Calculated properties

Task: estimate the r2SCAN result for Cu2Nb8O21 (C2/m).
Answer: rms vibrational amplitude of O in the a direction at 298 K 0.087 Å, RMS atomic displacement (O, b axis, 298 K) 0.075 Å and root mean square atomic displacement (O, ∥ c, 298 K) 0.080 Å

Task: estimate the r²SCAN+U result for CaMnP2O7 (P-1).
Answer: rms vibrational amplitude of Ca in the a direction at 298 K 0.112 Å, RMS atomic displacement (Ca, b axis, 298 K) 0.086 Å, root mean square atomic displacement (Ca, ∥ c, 298 K) 0.098 Å, rms vibrational amplitude of Mn in the a direction at 298 K 0.086 Å, RMS atomic displacement (Mn, b axis, 298 K) 0.090 Å and root mean square atomic displacement (Mn, ∥ c, 298 K) 0.082 Å

Task: estimate the r2SCAN result for Sr2Cu2CoO2S2 (I4/mmm).
Answer: root mean square atomic displacement (O, ∥ c, 298 K) 0.115 Å, rms thermal displacement of O atoms normal to the c axis at 298 K 0.078 Å, root mean square atomic displacement (S, ∥ c, 298 K) 0.102 Å and rms thermal displacement of S atoms normal to the c axis at 298 K 0.091 Å

Q: What does r2SCAN give for Y3MgAlS7 (P6_3)?
A: The root mean square atomic displacement (Y, ∥ c, 298 K) is 0.090 Å, the rms thermal displacement of Y atoms normal to the c axis at 298 K is 0.092 Å, the root mean square atomic displacement (Mg, ∥ c, 298 K) is 0.084 Å, the rms thermal displacement of Mg atoms normal to the c axis at 298 K is 0.090 Å, the root mean square atomic displacement (Al, ∥ c, 298 K) is 0.076 Å and the rms thermal displacement of Al atoms normal to the c axis at 298 K is 0.092 Å.

Q: What does r²SCAN+rVV10 give for BaTe2F10 (C2/c)?
A: The rms vibrational amplitude of F in the a direction at 298 K is 0.164 Å, the RMS atomic displacement (F, b axis, 298 K) is 0.142 Å and the root mean square atomic displacement (F, ∥ c, 298 K) is 0.164 Å.

Q: What does r2SCAN give for Ca2BeGe2O7 (P-421m)?
A: The root mean square atomic displacement (Ca, ∥ c, 298 K) is 0.098 Å, the rms thermal displacement of Ca atoms normal to the c axis at 298 K is 0.113 Å, the root mean square atomic displacement (Be, ∥ c, 298 K) is 0.094 Å, the rms thermal displacement of Be atoms normal to the c axis at 298 K is 0.094 Å, the root mean square atomic displacement (Ge, ∥ c, 298 K) is 0.069 Å and the rms thermal displacement of Ge atoms normal to the c axis at 298 K is 0.081 Å.

Q: What does r²SCAN+rVV10 give for ThHTeI (R3m)?
A: The root mean square atomic displacement (I, ∥ c, 298 K) is 0.107 Å and the rms thermal displacement of I atoms normal to the c axis at 298 K is 0.111 Å.

Q: What does r²SCAN+U give for norbergite-type Fe3BO6?
A: The rms vibrational amplitude of O in the a direction at 298 K is 0.070 Å, the RMS atomic displacement (O, b axis, 298 K) is 0.071 Å and the root mean square atomic displacement (O, ∥ c, 298 K) is 0.068 Å.

Q: What does r2SCAN give for ytterbium tantalate (P2/c)?
A: The rms vibrational amplitude of Yb in the a direction at 298 K is 0.060 Å, the RMS atomic displacement (Yb, b axis, 298 K) is 0.065 Å, the root mean square atomic displacement (Yb, ∥ c, 298 K) is 0.061 Å, the rms vibrational amplitude of Ta in the a direction at 298 K is 0.056 Å, the RMS atomic displacement (Ta, b axis, 298 K) is 0.059 Å and the root mean square atomic displacement (Ta, ∥ c, 298 K) is 0.053 Å.

Q: What does r²SCAN+rVV10 give for GaAl2Te3 (C2/m)?
A: The rms vibrational amplitude of Ga in the a direction at 298 K is 0.125 Å, the RMS atomic displacement (Ga, b axis, 298 K) is 0.123 Å, the root mean square atomic displacement (Ga, ∥ c, 298 K) is 0.125 Å, the rms vibrational amplitude of Al in the a direction at 298 K is 0.136 Å, the RMS atomic displacement (Al, b axis, 298 K) is 0.119 Å and the root mean square atomic displacement (Al, ∥ c, 298 K) is 0.130 Å.

Task: estimate the r²SCAN+rVV10 result for smirnite (Bi2O2(TeO3)).
Answer: rms vibrational amplitude of Bi in the a direction at 298 K 0.092 Å, RMS atomic displacement (Bi, b axis, 298 K) 0.098 Å, root mean square atomic displacement (Bi, ∥ c, 298 K) 0.088 Å, rms vibrational amplitude of Te in the a direction at 298 K 0.092 Å, RMS atomic displacement (Te, b axis, 298 K) 0.090 Å and root mean square atomic displacement (Te, ∥ c, 298 K) 0.091 Å

Q: What does r²SCAN+U give for ScSnMoO6 (P4_2nm)?
A: The root mean square atomic displacement (O, ∥ c, 298 K) is 0.067 Å and the rms thermal displacement of O atoms normal to the c axis at 298 K is 0.077 Å.

Q: What does r2SCAN give for NaLiS (P4/nmm)?
A: The root mean square atomic displacement (Na, ∥ c, 298 K) is 0.123 Å, the rms thermal displacement of Na atoms normal to the c axis at 298 K is 0.141 Å, the root mean square atomic displacement (Li, ∥ c, 298 K) is 0.122 Å, the rms thermal displacement of Li atoms normal to the c axis at 298 K is 0.116 Å, the root mean square atomic displacement (S, ∥ c, 298 K) is 0.100 Å and the rms thermal displacement of S atoms normal to the c axis at 298 K is 0.098 Å.

Q: What does r2SCAN give for CdAl4As4S (R3m)?
A: The root mean square atomic displacement (Cd, ∥ c, 298 K) is 0.106 Å, the rms thermal displacement of Cd atoms normal to the c axis at 298 K is 0.127 Å, the root mean square atomic displacement (Al, ∥ c, 298 K) is 0.092 Å, the rms thermal displacement of Al atoms normal to the c axis at 298 K is 0.092 Å, the root mean square atomic displacement (As, ∥ c, 298 K) is 0.088 Å and the rms thermal displacement of As atoms normal to the c axis at 298 K is 0.085 Å.

Task: estimate the r2SCAN result for Ti2Ni2SnSb (I-42d).
Answer: root mean square atomic displacement (Sb, ∥ c, 298 K) 0.067 Å and rms thermal displacement of Sb atoms normal to the c axis at 298 K 0.067 Å

Task: estimate the r2SCAN result for ordered Sc2Se2.5S0.5 (C2/m).
Answer: rms vibrational amplitude of Sc in the a direction at 298 K 0.093 Å, RMS atomic displacement (Sc, b axis, 298 K) 0.089 Å, root mean square atomic displacement (Sc, ∥ c, 298 K) 0.100 Å, rms vibrational amplitude of Se in the a direction at 298 K 0.101 Å, RMS atomic displacement (Se, b axis, 298 K) 0.090 Å and root mean square atomic displacement (Se, ∥ c, 298 K) 0.094 Å